Computed values

Crystal, Case, Theory, Remark, Result
α-cristobalite SiO2(101) with 4.9 single silanols per nm², "band of the antisymmetric N-C stretch of CH3 bonded to N (mixed with the rock of CH3 bonded to N; the lower in wavenumber of 2 such; one mode per cell) at the reacting site after the step O-H* + HfCp(NMe2)3 → O-Hf(C5H5)(NMe2)2* + HNMe2, 1.6 nm² cell", GGA-PBEsol, "not checked against measurements; the product may have lower forms; rough, from few k-points", IR intensity per cell summed over both in-plane directions 21 km/mol
otherwise H-terminated Si(111), "band of the antisymmetric Si-Cl stretch of Cl bonded to Si (one mode per cell) at the reacting site after the step SiHCl3(g) → SiHCl2* + Cl* (at two neighbouring top atoms (bare Si and bare Si)), A_cell = 1.2 nm²", GGA-PBEsol, not checked against measurements; the product may have lower forms, infrared intensity per cell for polarization perpendicular to the surface 1.2 km/mol